First-principles data

A surface Zn atom (bonded to 3 O, and to N of the adsorbate; 1.1 Å below the adsorbate-free surface's top heavy atom) beside the adsorbed product of the step O-H* + In(NMe2)3 → O-In(NMe2)2* + HNMe2 on ZnO(0001) (wurtzite, hydroxylated, 5.6 bridging OH/nm²) (coverage 0.92 per nm²) was studied in PBEsol ΔSCF on r2SCAN+rVV10 geometries (remark: its lab check passed, but had no case like this; the slab has an unscreened polarization field; the slab's own field lowers the top's lines by roughly 0.2 eV against the substrate's; its calibration, in a metal, may not carry over; the product may have lower forms; less sure, as electrons probably drifted into a level that the hole pulls down), where its Zn 2p3/2 binding energy (referenced to the vacuum level of the adsorbate-free surface, calibrated to one measured line) equals 1024.24 eV.